Task: estimate the DFT (PBE) result for CaSbCl (Fmmm).
Answer: energy of formation -1.28 eV per atom

Q: What does MACE-MPA-0+D3(BJ) (machine-learned potential) give for GaAlN2 (P3m1)?
A: The energy of formation is -1.09 eV per atom.

Task: estimate the DFT (LDA) result for Al4P3N (Amm2).
Answer: energy of formation -0.70 eV per atom

Task: estimate the PBE+D3 result for In2NSb (P-4m2).
Answer: energy of formation 0.20 eV per atom

Task: estimate the rev-vdW-DF2 result for La2AuAlSe5 (P3m1).
Answer: energy of formation -1.12 eV per atom

Q: What does optB88-vdW give for SbBN2 (P-3m1) (remark: doubtful: it includes the strain energy of another functional's geometry)?
A: The energy of formation is 0.41 eV per atom.

Experimentally, SiO2 (P42/mnm) has a formation enthalpy of -874.4 kJ/mol (stishovite, 298 K).
Task: estimate the DFT (r2SCAN) result for stishovite (SiO2) (P42/mnm) (remark: doubtful: it includes the strain energy of another functional's geometry).
Answer: energy of formation -2.80 eV per atom

Q: What does PBE+U give for CaFeTaO5 (C2/c)?
A: The energy of formation is -2.91 eV per atom.

Task: estimate the DFT (PBEsol) result for Al2PAs (R3m).
Answer: energy of formation -0.50 eV per atom

Q: What does DFT (r2SCAN) give for Ta3AlC2 MAX phase?
A: The energy of formation is -0.67 eV per atom.

Q: What does DFT (PBE) give for CuAu-ordered Ga2AsSb?
A: The energy of formation is -0.23 eV per atom.

Task: estimate the DFT (PBEsol) result for TiFe2Pd (P4mm) (remark: doubtful: it includes the strain energy of another functional's geometry).
Answer: energy of formation -0.22 eV per atom

Q: What does DFT (PBE) give for CuCo3 (R-3m)?
A: The energy of formation is 0.07 eV per atom.

Task: estimate the PBE+D3(BJ) result for ZrSSe (P3m1).
Answer: energy of formation -1.50 eV per atom

Task: estimate the DFT (PBEsol) result for ScTaPd2Ga2 (Pmc21).
Answer: energy of formation -0.60 eV per atom

Q: What does DFT (PBEsol) give for MgCo3O4 (P3m1) (remark: not the ground state)?
A: The energy of formation is -1.09 eV per atom.

Task: estimate the DFT (LDA) result for LiBaH3 (Pm-3m).
Answer: energy of formation -0.68 eV per atom

Q: What does DFT (PBE) give for CaTiO2Se (Amm2)?
A: The energy of formation is -2.34 eV per atom.

Task: estimate the DFT (r2SCAN) result for YSc2N3 (P-3m1).
Answer: energy of formation -2.07 eV per atom

Experimentally, GeS (Pnma) has a formation enthalpy of -69 kJ/mol (298 K).
Q: What does rev-vdW-DF2 give for rock-salt GeS (Fm-3m)?
A: The energy of formation is -0.35 eV per atom.

Q: What does DFT (PBEsol) give for Sr2HfZrO6 (P4/m)?
A: The energy of formation is -3.45 eV per atom.

Task: estimate the DFT (r2SCAN) result for KBiGe2O6 (I-42m).
Answer: energy of formation -1.57 eV per atom

Task: estimate the rSCAN result for LaRhSn3 (I4mm) (remark: doubtful: it includes the strain energy of another functional's geometry).
Answer: energy of formation -0.69 eV per atom

Experimentally, ZnS (sphalerite, F-43m) has a formation enthalpy of -206 kJ/mol (298 K).
Task: estimate the DFT (PBE) result for wurtzite ZnS (P63mc) (started as wurtzite).
Answer: energy of formation -0.82 eV per atom